Compound & System & Method & Remark & Total electron-impact ionization cross section at 8 eV [Å²] & Total electron-impact ionization cross section at 10 eV [Å²] & Total electron-impact ionization cross section at 12 eV [Å²] & Total electron-impact ionization cross section at 15 eV [Å²] & Total electron-impact ionization cross section at 20 eV [Å²] & Total electron-impact ionization cross section at 30 eV [Å²] \\
\hline
gaseous Mo(MeCp)2 & name: bis(methylcyclopentadienyl)molybdenum & binary-encounter-Bethe (BEB) theory on Hartree-Fock orbitals with an ωB97M-V threshold & not checked against measurements; Hartree-Fock's electronic state may differ from DFT's & 0.427 & 1.78 & 3.84 & 6.96 & 13.6 & 23.3 \\
gaseous Nb(SH) & name: (sulfanyl)niobium & binary-encounter-Bethe (BEB) theory on Hartree-Fock orbitals with an ωB97M-V threshold & not checked against measurements; Hartree-Fock's electronic state may differ from DFT's & 0.251 & 0.953 & 2.30 & 4.23 & 6.69 & 9.23 \\
gaseous Rh(C5Me5)(CO)2 & name: dicarbonyl(pentamethylcyclopentadienyl)rhodium & binary-encounter-Bethe (BEB) theory on Hartree-Fock orbitals with an ωB97M-V threshold & not checked against measurements; Hartree-Fock's electronic state may differ from DFT's & 0.347 & 1.06 & 2.12 & 4.35 & 10.7 & 21.1 \\
gaseous Zn(NEt2) & name: (diethylamido)zinc & binary-encounter-Bethe (BEB) theory on Hartree-Fock orbitals with an ωB97M-V threshold & not checked against measurements & 0.124 & 0.748 & 1.40 & 2.85 & 6.10 & 10.9 \\
gaseous SiCl2(NHtBu) & name: (tert-butylamido)dichlorosilicon & binary-encounter-Bethe (BEB) theory on Hartree-Fock orbitals with an ωB97M-V threshold & not checked against measurements & 0.0178 & 0.293 & 0.645 & 2.27 & 7.00 & 14.0 \\
gaseous Bi(OtBu) & name: (tert-butoxo)bismuth & binary-encounter-Bethe (BEB) theory on Hartree-Fock orbitals with an ωB97M-V threshold & not checked against measurements & 0.126 & 0.807 & 1.58 & 3.18 & 6.76 & 11.9 \\
gaseous SrMe2 & name: dimethylstrontium & binary-encounter-Bethe (BEB) theory on Hartree-Fock orbitals with an ωB97M-V threshold & not checked against measurements & 0.272 & 1.39 & 2.44 & 4.52 & 7.37 & 10.5 \\
gaseous WCp2H & name: bis(cyclopentadienyl)hydridotungsten & binary-encounter-Bethe (BEB) theory on Hartree-Fock orbitals with an ωB97M-V threshold & not checked against measurements; Hartree-Fock's electronic state may differ from DFT's & 0.525 & 1.54 & 3.57 & 6.57 & 12.3 & 20.5 \\
gaseous W(NtBu)2 & name: bis(tert-butylimido)tungsten & binary-encounter-Bethe (BEB) theory on Hartree-Fock orbitals with an ωB97M-V threshold & not checked against measurements; Hartree-Fock's electronic state may differ from DFT's; spin-contaminated & 0.447 & 1.16 & 2.29 & 4.94 & 11.5 & 21.0 \\
gaseous Sb(OMe)2 & name: dimethoxoantimony & binary-encounter-Bethe (BEB) theory on Hartree-Fock orbitals with an ωB97M-V threshold & not checked against measurements & 0.0609 & 0.415 & 0.800 & 1.98 & 4.42 & 8.34 \\
gaseous V(NMe2)3 & name: tris(dimethylamido)vanadium & binary-encounter-Bethe (BEB) theory on Hartree-Fock orbitals with an ωB97M-V threshold & not checked against measurements; Hartree-Fock's electronic state may differ from DFT's & 0.189 & 0.770 & 1.74 & 3.90 & 9.36 & 17.8 \\
gaseous Rh(dmae) & name: (2-dimethylaminoethoxo)rhodium & binary-encounter-Bethe (BEB) theory on Hartree-Fock orbitals with an ωB97M-V threshold & not checked against measurements; Hartree-Fock's electronic state may differ from DFT's; a ground state's spin is unsure; spin-contaminated & 0.170 & 0.676 & 1.70 & 3.64 & 7.73 & 13.9 \\
gaseous Fe(CO) & name: carbonyliron & binary-encounter-Bethe (BEB) theory on Hartree-Fock orbitals with an ωB97M-V threshold & not checked against measurements; Hartree-Fock's electronic state may differ from DFT's; a ground state's spin is unsure & 0.305 & 0.965 & 1.52 & 2.19 & 3.31 & 5.02 \\
gaseous Mg(OMe) & name: methoxomagnesium & binary-encounter-Bethe (BEB) theory on Hartree-Fock orbitals with an ωB97M-V threshold & not checked against measurements & 0.199 & 0.783 & 1.48 & 2.47 & 4.10 & 6.12 \\
gaseous Rh(thd) & name: (2,2,6,6-tetramethyl-3,5-heptanedionato)rhodium & binary-encounter-Bethe (BEB) theory on Hartree-Fock orbitals with an ωB97M-V threshold & not checked against measurements; Hartree-Fock's electronic state may differ from DFT's; a ground state's spin is unsure; spin-contaminated & 0.256 & 0.868 & 1.96 & 4.88 & 12.2 & 23.4 \\
gaseous Pt(PMe3) & name: (trimethylphosphine)platinum & binary-encounter-Bethe (BEB) theory on Hartree-Fock orbitals with an ωB97M-V threshold & not checked against measurements; its ionization threshold is unsure; Hartree-Fock's electronic state may differ from DFT's & 0.332 & 1.35 & 2.76 & 5.04 & 9.43 & 15.4 \\